DFT results

| Formula | Theory | Remark | Result |
|---|---|---|---|
| amorphous Ge5Te89Se6 | r2SCAN with HSE06's shift | a learned potential made the glass | refractive index n at λ = 1550 nm 4.742 |
| glassy La0.5Pb0.5O1.25 | r2SCAN meta-GGA | a learned potential made the glass | static dielectric constant 20.2 |
| glassy Nb0.38Zr0.33Ti0.29O2.19 | r2SCAN with HSE06's shift | a learned potential made the glass | theoretical optical band gap (Tauc) 4.24 eV; refractive index n at λ = 633 nm 2.276 |
| glassy Si0.7B0.24Ti0.06O1.88 | r2SCAN with HSE06's shift | a learned potential made the glass | refractive index n at λ = 633 nm 1.487 |
| amorphous Si56Ba31Al13 oxide | r2SCAN with HSE06's shift | a learned potential made the glass | theoretical optical band gap (Tauc) 5.92 eV; refractive index n at λ = 633 nm 1.614 |
| glassy SiZrBOxNy (Si:Zr:B = 70:21:9, O:N = 84:16) | r2SCAN+rVV10 | a learned potential made the glass | ρ 2.994 g/cm^3; E-modulus 85.9 GPa; avg. CN of cations 4.23; mean bond length ⟨d⟩ 1.750 Å; ΔEf -2.70 eV/atom |
| amorphous Ta59La41 oxide | r2SCAN with HSE06's shift | a learned potential made the glass | theoretical optical band gap (Tauc) 4.93 eV; refractive index n at λ = 633 nm 2.060 |
| glassy Ta0.42Ti0.27Zr0.21Hf0.1O2.21 | r2SCAN meta-GGA | a learned potential made the glass | static dielectric constant 21.3 |
| glassy LaAlOxNy (La:Al = 88:12, O:N = 68:32) | r2SCAN with HSE06's shift | a learned potential made the glass | theoretical optical band gap (Tauc) 3.05 eV; refractive index n at λ = 633 nm 2.301 |
| glassy Ge0.27Sb0.22Se0.51 | a learned potential | - | ρ 4.916 g/cm^3; total atom concentration 34.16 atoms/nm³; average coordination number 2.894 |
| amorphous Sb31Te69 | r2SCAN+rVV10 | a learned potential made the glass | ρ 5.862 g/cm^3; E-modulus 20.6 GPa; average coordination number 2.63; mean bond length ⟨d⟩ 2.901 Å; ΔEf 0.0253 eV/atom |
| amorphous Sn50Ga30In20 oxide | r2SCAN+rVV10 | a learned potential made the glass | ρ 6.310 g/cm^3; E-modulus 120 GPa; avg. CN of cations 5.48; mean bond length ⟨d⟩ 2.043 Å; ΔEf -1.82 eV/atom |
| glassy SiBaOxNy (Si:Ba = 93:7, O:N = 60:40) | r2SCAN with HSE06's shift | a learned potential made the glass | theoretical optical band gap (Tauc) 5.13 eV; refractive index n at λ = 633 nm 1.704 |
| glassy Si0.64Zr0.25Al0.11O1.945 | r2SCAN+rVV10 | a learned potential made the glass | ρ 3.056 g/cm^3; E-modulus 81.3 GPa; avg. CN of cations 4.45; mean bond length ⟨d⟩ 1.787 Å; ΔEf -3.12 eV/atom |
| glassy Sn0.46In0.24Ge0.22Al0.08O1.84 | r2SCAN with HSE06's shift | a learned potential made the glass | theoretical optical band gap (Tauc) 2.60 eV; refractive index n at λ = 633 nm 1.977 |
| glassy HfSiAlOxNy (Hf:Si:Al = 57:34:9, O:N = 77:23) | r2SCAN+rVV10 | a learned potential made the glass | ρ 6.921 g/cm^3; E-modulus 135 GPa; avg. CN of cations 5.28; mean bond length ⟨d⟩ 1.981 Å; ΔEf -2.92 eV/atom |
| glassy AlHfSiOxNy (Al:Hf:Si = 40:36:24, O:N = 52:48) | r2SCAN meta-GGA | a learned potential made the glass | static dielectric constant 13.9 |
| glassy Ge0.33Te0.38Se0.29 | r2SCAN with HSE06's shift | a learned potential made the glass | refractive index n at λ = 1550 nm 3.400 |
| glassy Ge0.11Se0.89 | r2SCAN with HSE06's shift | a learned potential made the glass | refractive index n at λ = 1550 nm 2.549 |
| glassy Si0.5Ca0.26B0.13Y0.11O1.62 | r2SCAN meta-GGA | a learned potential made the glass | static dielectric constant 7.84 |
| glassy Si0.57La0.37Zn0.06O1.755 | r2SCAN with HSE06's shift | a learned potential made the glass | refractive index n at λ = 633 nm 1.744 |
| amorphous Hf71Ti29 oxide | r2SCAN with HSE06's shift | a learned potential made the glass | theoretical optical band gap (Tauc) 4.30 eV; refractive index n at λ = 633 nm 2.182 |
| glassy Al0.38Ge0.35Hf0.27O1.81 | r2SCAN with HSE06's shift | a learned potential made the glass | theoretical optical band gap (Tauc) 4.96 eV; refractive index n at λ = 633 nm 1.818 |
| glassy Al0.54Y0.24Si0.17B0.05O1.585 | r2SCAN+rVV10 | a learned potential made the glass | ρ 3.537 g/cm^3; E-modulus 115 GPa; avg. CN of cations 4.81; mean bond length ⟨d⟩ 1.923 Å; ΔEf -3.30 eV/atom |